DFT results

Si4O5N2 on Si(001), N atom (bonded to 2 Si at 1.63 Å with an angle of 116°; 0.0 Å from the defect's centre; 3.8 Å into the amorphous Si4O5N2 from the interface) at an N dangling bond (backed by two Si) (charge -1; 3.8 Å into the amorphous Si4O5N2 from the interface) in a stack; DFT-HSE06 (remark: one small model of the interface); ground-state intrinsic atomic orbital (IAO) charge on the nitrogen atom: -1.20 e
tungsten (#229), Cu dissolved; DFT-r2SCAN (remark: this method missed its lab check on differences between solutes); equilibrium activation energy for diffusion by the vacancy mechanism, relative to its most stable site: 5.30 eV
SrAg₂Si₂ (#139), r²SCAN geometry; r2SCAN + Boltzmann transport with a constant relaxation time (remark: this method missed its lab check on Hall coefficients for a constant mean free path; a component's sign depends on the scattering that is assumed); 295 K ordinary Hall coeff. (low field, B along a, − for electrons, + for holes): -0.905 ×10⁻¹⁰ m³/C; initial slope dρ_H/dB of the ordinary Hall resistivity at 295 K for B ∥ c (negative if electron-like): -0.325 ×10⁻¹⁰ m³/C; direction-averaged ordinary low-field Hall coefficient RH at 295 K (negative for electrons): -0.712 ×10⁻¹⁰ m³/C
amorphous Ga-Zn oxide (Ga:Zn = 2:1), Zn atom (neighbours O at 1.92, 1.98 and 2.08 Å; H at 1.75 Å; nearest metal Zn at 2.95 Å; 1.75 Å from the defect) at an O vacancy holding one H (charge -1; as H on metal; the missing O was bonded to 2 Ga and 2 Zn; nearest metals Ga at 1.1 Å, Ga at 1.7 Å, Zn at 2.5 Å, Ga at 3.2 Å and Zn at 3.4 Å); LAK on r2SCAN geometries (remark: such values missed their lab check; a learned potential made the glass; metals trap two of the electrons, and in HSE06 such forms are almost never as stable as charge +1; includes a lasting rearrangement of the glass); nuclear quadrupole coupling constant C_Q of ⁶⁷Zn: -20.9 MHz; EFG asymmetry parameter η: 0.84
low-cristobalite SiO₂(101) (single-silanol coverage: 4.9 nm⁻²), band of the Hf-O stretch of OH bonded to Hf (one mode per cell) at the reacting site after the step Hf-O-H* + SiH3(NiPr2) → Hf-O-SiH3* + HNiPr2 (earlier: HfCl4 binds at O-H and loses Cl as HCl, then H2O replaces the grafted group's Cl with OH, releasing HCl (three times)), cell area 1.6 nm²; DFT-PBEsol (remark: the product may have lower forms); mean bond length ⟨r⟩ of the stretching bonds: 2.039 angstrom
underdense amorphous InGaZnO₄ of density 4.75 g/cm³, O atom (bonded to 2 In and 1 Zn; 3.59 Å from the defect) at interstitial H (charge -1; as a hydroxyl; nearest metals In at 2.5 Å, Zn at 2.5 Å, In at 2.8 Å, Ga at 2.9 Å and In at 3.0 Å); DFT-r2SCAN (remark: not checked against measurements; a learned potential made the glass; metals trap two of the electrons, and in HSE06 such forms are almost never as stable as charge +1; without the cell's charged background, about 0.2 eV higher per unit of positive charge; with the core hole its sign may differ); O 1s binding energy shift in the initial-state approximation, relative to the O mean in the pristine film: -0.25 eV; O 1s binding energy shift in the initial-state approximation, relative to the same atom without the defect: -0.02 eV
the gas-phase dissociative electron attachment e⁻ + InMe(OMe)2 → In(OMe)2⁻ + CH3; ωB97M-V//ωB97X-D3(BJ) (remark: not checked against measurements); thermodynamic threshold (T = 0 K): 0.07 eV
hydrogenated amorphous silicon nitride (SiN:H) with 20% H (modelled as Si44N62H26), reaction Si-N + H2S → Si-SH + H-N of one molecule with one Si-N bond, at the bond with the lowest transition state found; rev-vdW-DF2 on r2SCAN+rVV10 geometries (remark: barely checked against measurements; the glass is a bond-switching model; probably about 0.2 eV too low, to judge by coupled cluster on molecules); Ea (from the molecule's lowest state next to the bond): 0.16 eV
Si₀.₅Ge₀.₅(100)-(2×1) slab with every dimer atom bonded to a single Cl, etch step (*Si)2(*SiCl)GeCl + HCl(g) → (*Si)2GeCl2 + *SiHCl (HCl breaking the Ge-Si dimer bond), one Ge at the site coordinated before the step to Cl at 2.16 Å and Si at 2.40, 2.41 and 2.46 Å, 1.22 nm² simulation cell; ωB97M-V//r2SCAN+rVV10 (remark: not checked against measurements; one random arrangement of the alloy); reactant adsorption energy before reaction (negative means binding): -0.16 eV; ΔE from the separated reactants to the product: 0.09 eV
AuAl (#11), C substituting for Au in an off-center position, 2e Au sublattice, 1st-neighbour Al at 2.61 Å, β = 92°; DFT-r2SCAN (remark: a host atom left its site as it relaxed; may depend on the cell's size); relaxation volume in a 240-site supercell: -3.2 Å^3; d_min(defect–Al): 1.96 angstrom; Δr(C), displacement of the defect atom from the site centre: 1.28 angstrom; QTAIM charge of the C defect atom: -2.71 e
a stack of α-In2Se3-type Ga2Se3 (fourfold side down), α-In2Se3-type Ga2Se3 (fourfold side up) and α-In2Se3-type Ga2Se3 (fourfold side down) (bottom to top) in AbBcA BaCcB CaAbC stacking, sites lettered from the bottom, anions in capitals; rev-vdW-DF2 with spin-orbit coupling (remark: not checked against measurements); atom-averaged electrostatic potential of layer 2 minus that of layer 1 (counting from the bottom): 55.2 mV; atom-averaged electrostatic potential of layer 3 minus that of layer 2 (counting from the bottom): -34.2 mV
amorphous phase of In-Ga-Zn-O with 4:1:1 cation stoichiometry, O atom (bonded to 2 In and 2 Ga; 2.97 Å from the defect) at an O vacancy (charge +2; the missing O was bonded to 3 In and 1 Ga; nearest metals Ga at 2.1 Å, In at 2.5 Å, In at 2.5 Å, In at 2.6 Å and Zn at 2.8 Å); HSE06 on r2SCAN geometries (remark: such values missed their lab check; a learned potential made the glass); C_Q(¹⁷O): -3.46 MHz
dangling orbital on nitrogen bridging two Si atoms close to where nitrided SiO₂ meets the (001) face of silicon, 1.9 Å into the amorphous SiO2 from interface 2, total charge 0, reaction: N-H → bare N + H on a nearby anion; RPBE + transition-state theory with a kT/h prefactor (remark: one path at one site in one model; not checked against measurements); common logarithm of the forward rate coefficient in s⁻¹, with zero-point correction, at 125 °C: -22.8; common logarithm of the forward rate coefficient in s⁻¹, with zero-point correction, at 400 °C: -8.0; log10 k_−1 (k_−1 in s⁻¹, reverse step, ZPE-corrected) at 125 °C: 6.4; log10 k_−1 (k_−1 in s⁻¹, reverse step, ZPE-corrected) at 400 °C: 9.3
cubic indium(III) oxide, substitutional Si on the In site adjacent to substitutional Mg on the In site, charge 0, on the In site with 6 O at 2.13 to 2.23 Å, atom: Si with 4 O at 1.66 to 1.70 Å, part of the defect; PBEsol ΔSCF on r2SCAN geometries (remark: such values missed their lab check; the frozen core may make Si's shifts 10 to 20% too large); Si 2p binding energy minus that of silicon substituting for indium in charge state +1: -0.83 eV
amorphous Al₂O₃ with 7.2 OH/nm², reaction Ru(chd)(CO)3 → Ru(chd)(CO)2* + CO (Ru(chd)(CO)3 = tricarbonyl(1,3-cyclohexadiene)ruthenium), 1.11 nm² supercell; ωB97M-V//r2SCAN+rVV10 (remark: r2SCAN+rVV10 missed its lab check on barriers; one patch of a glass that a learned potential made; other bonds change too; the slab has a lower form); Ea from the adsorbed state: 1.56 eV; apparent barrier (transition state vs. separated reactants): 0.59 eV
nickel monosilicide (#62), unsupported Ø 1.09 nm nanowire with [100] axial orientation, made, longitudinal transport at 300 K, one 40-atom Ni₂₀Si₂₀ unit per period; DFT-r2SCAN (remark: not checked against measurements; partly reconstructed from the ideal cut); G_ball (ΔEF = -0.2 eV): 3.50 G₀; G_ball (ΔEF = -0.1 eV): 3.94 G₀; G_ball (ΔEF = +0.1 eV): 3.64 G₀; G_ball (ΔEF = +0.2 eV): 3.29 G₀
the fourth transition state in the aqueous cleavage of the Si-N bond of Si(OH)3-NHSiF3 (a cluster model of silicon nitride) by HF2⁻, 3 further explicit waters, etchant at 1 mol/L, associative path; at this point: Si-N breaks; ωB97M-V/SMD//B3LYP-D4; Si–N(leaving group) Wiberg bond index: 0.23; intrinsic atomic orbital (IAO) charge on the Si center: 1.94 e; IAO-derived partial atomic charge on the N being displaced: -1.02 e
amorphous Ti20Si80, melt-quenched; DFT-PBEsol (remark: a learned potential made the glass); typical distance from Ti to the nearest atom of the same element: 3.11 angstrom; typical nearest-neighbour distance from Ti to Si: 2.53 angstrom; typical distance from Si to the nearest atom of the same element: 2.40 angstrom
diamond cubic silicon, Mn on a lattice site, charge -1, spin 2, about Cs symmetry, nucleus: Si with 4 Si at 2.32 to 2.36 Å, 3.92 Å from the atom with the most spin, mean of 2 alike; PBEsol on HSE06 geometries (remark: may be spin-contaminated; the isotropic part lacks core polarization); isotropic HFCC of ²⁹Si: -5.76 MHz; ²⁹Si dipolar hyperfine coupling T (A∥ = a_iso + 2T): -0.56 MHz
CH₃C(CH)CH* → CH₃CCH* + CH* on Mo(321); RPBE//rev-vdW-DF2 (remark: not checked against measurements); reaction energy relative to isolated adsorbed species, without coadsorbate interactions: -0.39 eV
PZT 50/50 (#160), F interstitial; r2SCAN with HSE06 band edges (remark: a lower state may be missing; the guest may have taken a host atom's site; a further charge may be stable); most positive stable charge: 1 e
clean TiN(100), Si atom (in C3H7Cl2Si; bonded to C and 2 Cl, and to Ti of the surface) of reacted Si(nPr)Cl3 (split into C3H7Cl2Si (on Ti) and Cl (on Ti)), at a coverage of 0.86/nm²; PBEsol ΔSCF on r2SCAN+rVV10 geometries (remark: not checked against measurements; other products may be lower); core-level Si 2p3/2 binding-energy shift (relative to Si bonded to C and 3 Cl in gaseous Si(nPr)Cl3, after adding the adsorbate-free surface's work function): -4.76 eV
carbon (#227), Pt on a lattice site, charge state +1, 1 unpaired electron; DFT-r2SCAN (remark: rough, as its electronic state depends on the k-points); distance between Pt and its 4 nearest C neighbours: 1.86 angstrom
Al(C2H5)2(acac) adsorbed on Al/Ir-terminated IrAl(110), acac: acetylacetonate; detailed balance with unit sticking on rev-vdW-DF2 (remark: this method missed its lab check on binding energies; a bond is so stretched that an adsorbate may be little more than its pieces); log10 of the desorption rate constant in s⁻¹ at 200 °C: 1.9; log10 of the desorption rate constant in s⁻¹ at 300 °C: 5.5; log10 of the desorption rate constant in s⁻¹ at 400 °C: 8.1
gas-phase ion-pair formation e⁻ + HNsBu2 → CH3CHNHCH(CH3)CH2CH3⁺ + C2H5⁻ + e⁻, parent molecule: di-sec-butylamine; ωB97M-V//ωB97X-D3(BJ) (remark: not checked against measurements); thermodynamic threshold (T = 0 K): 8.62 eV
pristine Ir(111), S atom (bonded to C) of intact adsorbed COS, at a coverage of 0.98/nm²; r2SCAN ΔSCF on r2SCAN+rVV10 geometries (remark: not checked against measurements; at best metastable, as a reacted form is lower); S 2p3/2 XPS chemical shift referenced to S bonded to C in the free COS molecule after addition of the adsorbate-free surface's work function: -3.24 eV; initial-state S 2p3/2 chemical shift referenced to C-bonded S in the free COS molecule, after adding the surface's pre-adsorption work function: 0.86 eV; final-state term of ΔBE(S 2p3/2) vs. S bonded to C in gas-phase COS, after adding the work function Φ of the adsorbate-free surface: -4.10 eV
polar orthorhombic zirconium dioxide, K interstitial; DFT-HSE06 (remark: a lower state may be missing; the carriers may be the host's own; this method missed its lab check on levels); emission FWHM at 300 K for hole capture in charge state 0: 0.69 eV
rock salt AlN with Y on 8.33% of the cation sites, stress-free, one quasi-random Al44Y4N48 cell; DFT (LDA) (remark: the same calculation in r2SCAN+rVV10 missed its lab check); energy referenced to the wurtzite polymorph: 227.2 meV per formula unit
a-Si:H with C_H = 10 at.% (simulation cell: H₁₂Si₁₀₈), reaction Si-Si + H2 → Si-H + H-Si of one molecule with one Si-Si bond, at one 2.43 Å bond picked for a low product, with the attacked Si bonded to 4 Si, and the leaving Si to 4 Si at angles of 62°, 91° and 119° to the bond; transition-state theory on r2SCAN+rVV10 (remark: not checked against measurements; a learned potential made the glass; may be several orders of magnitude too high; the highest of 2 saddles; a higher saddle may lie on the way; no tunnelling or back reaction); log10 rate coefficient (s⁻¹, molecule already at the bond, 25 °C): -6.3
amorphous HfO₂ with 6.7 OH/nm², reaction O-H* + Si(nPr)(OMe)3 → O-Si(nPr)(OMe)2* + MeOH (Si(nPr)(OMe)3 = trimethoxy(propyl)silane), cell footprint 1.19 nm², gas pressure set to 10 Pa; transition-state theory on HSE06-D3(BJ)//r2SCAN+rVV10 (remark: r2SCAN+rVV10 missed its lab check on sticking probabilities; one patch of a glass that a learned potential made; other bonds change too); log10 of the net rate per site in s⁻¹ at 150 °C, ignoring competing reactions: 2.3; log10 of the net rate per site in s⁻¹ at 250 °C, ignoring competing reactions: 2.0; log10 of the net rate per site in s⁻¹ at 350 °C, ignoring competing reactions: 0.8; log10 of the net rate per site in s⁻¹ at 450 °C, ignoring competing reactions: -0.1
AlN (P63mc), Al vacancy at the threading screw (c-type) dislocation, Burgers vector [0001], line along [0001], lowest core structure found, one defect per 10.0 Å of line; HSE06 on r2SCAN geometries (remark: not checked against measurements); charge transition level ε(-2/-3) in the bulk, relative to the VBM: 2.93 eV
gaseous Zn(EtCp)2⁻, doublet, rearranged, anion of: bis(ethylcyclopentadienyl)zinc; ωB97X-D3(BJ); zero-point vibrational energy (ZPVE): 7.565 eV